Calculated properties

When a Ga atom (with a share of the trapped electrons; neighbours O at 1.89, 1.90 and 1.93 Å; nearest metal Zn at 2.42 Å; 3.73 Å from the defect) at interstitial H (charge -1; as a hydroxyl; nearest metals Zn at 2.4 Å, Zn at 2.6 Å, In at 2.8 Å, Zn at 3.2 Å and In at 3.3 Å) in low-density non-crystalline InGaZnO₄ (mass density 5.53 g/cm³) is calculated with HSE06 on r²SCAN geometries (remark: such values missed their lab check; a learned potential made the glass; metals trap two of the electrons, and in HSE06 such forms are almost never as stable as charge +1), the C_Q(⁷¹Ga) is -24.0 MHz and the EFG tensor asymmetry is 0.20.